{"formula": "Ga7IrLa2", "sg": "P-4m2, #115", "xc": "r2SCAN meta-GGA", "gallium 4s occupation number per atom": 1.0, "band center ε_4s − EF of occupied Ga states [eV]": -7.07, "gallium 4p occupation number per atom": 2.1, "band center ε_4p − EF of occupied Ga states [eV]": -3.65}
{"formula": "SnAu3Sr2", "sg": "Pmm2, #25", "case": "Sn-119 Moessbauer spectrometry", "xc": "r2SCAN meta-GGA", "Sn isomer shift relative to CaSnO3 or SnO2 [mm/s]": 1.98, "nuclear quadrupole splitting of Sn [mm/s]": -1.54, "zz component of the Sn electric-field-gradient tensor in its principal axis system [×10²¹ V/m²]": 18.4, "Sn-site field-gradient asymmetry parameter": 0.30}
{"formula": "Pu2SiO5", "sg": "C2/c, #15", "xc": "r2SCAN+U", "magnitude of the Pu spin magnetic moment with spin-orbit coupling [Bohr magnetons]": 4.23}
{"formula": "Na5AuO2Se", "sg": "P4/mmm", "xc": "HSE06 hybrid DFT", "calculated minimum direct band gap [eV]": 3.04, "calculated Eg^SOC [eV]": 2.67, "calculated SOC-corrected minimum direct gap [eV]": 2.93}
{"formula": "AuNi3YB", "sg": "P6/mmm, #191", "xc": "r2SCAN meta-GGA", "imaginary part of the interband dielectric function at 3 eV": 11, "imaginary part of the interband dielectric function at 5 eV": 5.9}
{"formula": "samarium manganite", "sg": "Pnma, #62", "xc": "r2SCAN+U", "bulk-to-shear modulus ratio": 2.18, "longitudinal wave velocity [km s⁻¹]": 6.09, "transverse sound velocity [km s⁻¹]": 3.25, "average acoustic velocity [km s⁻¹]": 3.63, "characteristic Debye temperature Θ [K]": 475, "κph,min [W/(m·K)]": 1.4}
{"formula": "TbRuAsO", "sg": "P4/nmm", "xc": "r2SCAN meta-GGA", "bare intraband plasma frequency ħω_p [eV]": 2.81, "minimum unscreened plasma energy over polarizations [eV]": 0.40, "first (lowest) plasmon energy [eV]": 16.99, "solar absorptivity of the opaque material [%]": 60, "visible light transmittance of a 10 nm film [%]": 25, "width of the hyperbolic region [eV]": 0.34}
{"formula": "NpBaS3", "sg": "Pnma, #62", "xc": "r2SCAN+rVV10", "modulus of rigidity (G) [GPa]": 27.0, "elastic modulus (E) [GPa]": 71.0, "transverse contraction ratio": 0.32, "ρ [g/cc]": 5.65, "B [GPa]": 64.6, "universal anisotropic index": 0.48}
{"formula": "AuIrBa2Ge", "sg": "P4/nmm, #129", "xc": "r2SCAN meta-GGA", "bulk modulus [GPa]": 36}
{"formula": "Pt4CaB", "sg": "P6/mmm, #191", "xc": "r2SCAN meta-GGA", "cell volume per atom [Å^3/atom]": 16.2}
{"formula": "Be4K10O9", "sg": "P-1, #2", "xc": "r2SCAN meta-GGA", "r2SCAN Eg w/o SOC [eV]": 3.12}
{"formula": "KMn(HCO2)3", "sg": "C2/c, #15", "xc": "r2SCAN+U", "spacing between the uppermost valence band and the next one of like spin [eV]": 0.20}
{"formula": "ScMnTlSe3", "sg": "Cmcm, #63", "xc": "r2SCAN+rVV10", "shortest Mn–Se bond length [angstrom]": 2.45, "shortest Sc–Se bond length [angstrom]": 2.73, "shortest Tl–Se bond length [angstrom]": 3.29}
{"formula": "Al2ScB28", "sg": "P1, #1", "xc": "r2SCAN meta-GGA", "bulk modulus [GPa]": 194}
{"formula": "BiGeSbO6", "sg": "P-31c, #163", "xc": "r2SCAN meta-GGA", "energy offset between the first and second valence bands [eV]": 1.12}
{"formula": "PbTi4P6O24", "sg": "R-3, #148", "xc": "r2SCAN meta-GGA", "hole effective mass in the ab plane [m_e]": 14, "mh* along c [m_e]": 8.8}
{"formula": "Sr2CoSe3O9", "sg": "P-1, #2", "xc": "HSE06 hybrid DFT", "calculated minimum direct band gap [eV]": 4.63}
{"formula": "La4Bi2PN2", "sg": "C2/m", "xc": "r2SCAN+rVV10", "modulus of rigidity (G) [GPa]": 19.6, "elastic modulus (E) [GPa]": 50.2, "transverse contraction ratio": 0.28, "ρ [g/cc]": 6.40, "B [GPa]": 34.9, "universal anisotropic index": 2.2}
{"formula": "SnInAu3", "sg": "Pmmn, #59", "xc": "r2SCAN meta-GGA", "C44 [GPa]": 10.8, "C55 [GPa]": 17.3, "C66 [GPa]": 2.2}
{"formula": "SrMnP2O8", "sg": "P-1, #2", "xc": "r2SCAN+U", "cell volume per atom [Å^3/atom]": 12.5}
{"formula": "manganese dicyanamide", "sg": "Pnnm, #58", "xc": "HSE06 hybrid DFT", "calculated bandgap energy [eV]": 4.91}
{"formula": "K2GeI6O18", "sg": "R-3, #148", "xc": "r2SCAN meta-GGA", "∂Eg/∂p [meV/GPa]": -47.8, "calculated dE_g/d ln V [eV]": 1.39, "calculated rate of change of the minimum vertical gap with the natural logarithm of volume [eV]": 1.44, "B [GPa]": 29.2}
{"formula": "CoMgY2O6", "sg": "P21/c, #14", "xc": "r2SCAN+U", "largest spin magnetic moment in an atom-centered sphere [Bohr magnetons]": 0.98, "energy difference E_non-AM − EAM between the most stable non-altermagnetic and altermagnetic orders [meV per magnetic atom]": -0.7}
{"formula": "Sn2Ni2TiZr", "sg": "Pm, #6", "xc": "r2SCAN meta-GGA", "electron effective mass along [010] [m_e]": 0.71, "effective mass mn* for electrons 7° away from the a axis [m_e]": 0.73, "electron mass 7° off the ab-plane normal [m_e]": 0.75}
{"formula": "Li4B9S9", "sg": "P-1, #2", "xc": "r2SCAN meta-GGA", "me* (11° from [001]) [m_e]": 1.6, "effective electron mass at 20° to the [1−10] direction [m_e]": 2.7, "effective electron mass at 24° to the b* axis [m_e]": 3.8}
{"formula": "TiPd2Sb", "sg": "P4/mmm, #123", "xc": "r2SCAN meta-GGA", "bare intraband plasma frequency ħω_p [eV]": 3.47, "minimum unscreened plasma energy over polarizations [eV]": 3.10, "first (lowest) plasmon energy [eV]": 16.78, "solar absorptivity of the opaque material [%]": 46, "visible light transmittance of a 10 nm film [%]": 24, "width of the hyperbolic region [eV]": 0.00}
{"formula": "Mg2ScSb", "sg": "P4/mmm, #123", "xc": "r2SCAN meta-GGA", "real part ε1 of the complex permittivity for 633 nm light": 5.6, "ε2 at 633 nm": 13}
{"formula": "Rh2Ba5O9", "sg": "P321, #150", "xc": "r2SCAN meta-GGA", "barium 5p occupation number per atom": 5.8, "band center ε_5p − EF of occupied Ba states [eV]": -11.85, "rhodium 4d occupation number per atom": 7.0, "band center ε_4d − EF of occupied Rh states [eV]": -3.44, "oxygen 2p occupation number per atom": 5.1, "band center ε_2p − EF of occupied O states [eV]": -2.84}
{"formula": "VMnO4", "sg": "Imma, #74", "xc": "r2SCAN+U", "electron effective mass along [010] [m_e]": 0.63, "effective electron mass in the a direction [m_e]": 6.7, "electron effective mass me* along the c direction [m_e]": 10}
{"formula": "ZnCo2", "sg": "I4/mmm, #139", "xc": "r2SCAN meta-GGA", "Co–Co nearest-neighbor distance [angstrom]": 2.40, "shortest Co–Zn bond length [angstrom]": 2.57}
{"formula": "Au2Ba4N", "sg": "P21/m, #11", "xc": "r2SCAN meta-GGA", "DOS(EF) (with SOC) [per eV per atom]": 0.62}
{"formula": "SnZn3Pd4La2", "sg": "P-4m2, #115", "xc": "r2SCAN meta-GGA", "average La Bader charge [e]": 1.62, "average Pd Bader charge [e]": -0.93, "average Zn Bader charge [e]": 0.12, "average Sn Bader charge [e]": 0.10}